Computed values

1. H3PO4-mediated hydrolytic cleavage of the Si–Si bond of the silicon model cluster Si(SiH3)3-SiH3 in water, extra explicit waters: 3, etchant: 1 M, mechanism: associative: B3LYP-D4/C-PCM (remark: this method missed its lab check) ΔG at 25 °C from the lower to the upper of the two points defining the ωB97M-V barrier 191.1 kJ/mol
2. extra Sc atom in organosilicate glass (SiCOH) with one methyl group to three Si, q = +1, midgap Fermi level, mean over the most stable site in each supercell: r²SCAN+rVV10 on r²SCAN geometries (remark: not checked against measurements; the glass is a bond-switching model) formation energy in the Sc-rich limit (bulk Sc reference) -0.57 eV, solution energy referenced to the isolated Sc atom -4.77 eV
3. In-Ga-Zn oxide (amorphous, 3:2:1 metal atomic ratio), O atom (bonded to 2 In and 2 Ga; to 2 In and 1 Ga without the defect; 3.13 Å from the defect) at an O vacancy holding one H (charge -1; as H on metal; the missing O was bonded to 2 In, 1 Ga and 1 Zn; nearest metals Zn at 1.8 Å, Ga at 2.0 Å, In at 2.2 Å, In at 2.6 Å and In at 3.3 Å): LAK on r²SCAN geometries (remark: such values missed their lab check; a learned potential made the glass; it may ionize in a larger cell; metals trap two of the electrons, and in HSE06 such forms are almost never as stable as charge +1; includes a lasting rearrangement of the glass) nuclear quadrupole coupling constant C_Q of ¹⁷O 1.50 MHz
4. amorphous In-Zn-O with In:Zn = 1:3, O atom (bonded to 1 In and 3 Zn; 3.25 Å from the defect) (the higher in coupling of 2 such) at an O vacancy holding one H (charge +1; as H on metal; the missing O was bonded to 1 In and 3 Zn; nearest metals Zn at 2.0 Å, Zn at 2.1 Å, In at 2.4 Å, Zn at 2.8 Å and Zn at 3.4 Å): DFT-r2SCAN (remark: such values missed their lab check; a learned potential made the glass) nuclear quadrupole coupling constant C_Q of ¹⁷O 3.28 MHz, asymmetry parameter η of the electric field gradient tensor 0.24